First-principles data

r²SCAN+rVV10 predicts that a gain peak (mostly the O-H stretch of OH bonded to Si) in the infrared difference spectrum (after less before, reacting groups only, field normal to the surface, 20 cm-1 line width) of the step La-O-H* + HfCl4 → La-O-HfCl3* + HCl (earlier: LaCp3 binds at O-H and loses Cp as CpH, then H2O replaces the grafted group's Cp with OH, releasing CpH (twice)) on α-cristobalite SiO2(101) with 4.9 single silanols per nm² (1.6 nm² cell) (remark: not checked against measurements; other bonds also changed, which the equation doesn't show; the product may have lower forms) has a gain in integrated IR intensity per cell, taken as that of one line of matching height of 14 km/mol.